r2SCAN predicts that a (210) slab of half-Heusler TiRhSn has a specific surface energy of 1.35 J/m².

r2SCAN gives a (001) slab of GaZr$_2$SbSe$_2$ in P$\bar{4}$m2 a specific surface energy of 0.44 J/m².

r2SCAN predicts that a (011) slab of LiY$_2$SbO$_6$ in P2$_1$/c (different surface termination) (remark: perhaps lowered by a distortion) has a specific surface energy of 1.47 J/m².

r2SCAN+rVV10 gives a (10$\bar{1}$3) slab of WTeSe in P$\bar{6}$m2 (remark: may be polar) a specific surface energy of 0.94 J/m².

r2SCAN+rVV10 gives a (100) slab of Ag$_2$CdSnSe$_2$S$_2$ in C2 a specific surface energy of 0.35 J/m².

r2SCAN gives a (0001) slab of MgZn2-type KAu$_2$ (different surface termination) a specific surface energy of 0.44 J/m².

r2SCAN gives a (111) slab of Ba$_2$CuNbO$_6$ in Fm$\bar{3}$m (remark: may be polar) a specific surface energy of 1.34 J/m².

r2SCAN gives a (13$\bar{1}$) slab of beta-zinc pyrovanadate (remark: perhaps lowered by a distortion) a specific surface energy of 0.64 J/m².

r2SCAN+rVV10 predicts that a (001) slab of Sc$_5$Te$_4$Se$_4$ in C2/m has a specific surface energy of 0.17 J/m².

r2SCAN predicts that the (001) surface of Co2Be3Si in P4mm has a specific surface energy of 1.71 J/m².

r2SCAN+rVV10 gives the (10-13) surface of AgCdZnTe3 in P-3m1 (remark: perhaps lowered by a distortion) a specific surface energy of 0.31 J/m².

r2SCAN gives a (001) slab of ScZr$_2$N$_4$ in I$\bar{4}$2d a specific surface energy of 0.84 J/m².

r2SCAN gives a (11$\bar{2}$2) slab of RbZnP in P6$_3$/mmc a specific surface energy of 0.45 J/m².

r2SCAN predicts that a (103) slab of BaAuH in P4/nmm has a specific surface energy of 0.45 J/m².

r2SCAN gives a (110) slab of HfW$_7$ in Im$\bar{3}$m a specific surface energy of 3.23 J/m².

r2SCAN gives a (113) slab of Fe$_2$Co$_4$Pt$_9$Al in P4/mmm a specific surface energy of 2.00 J/m².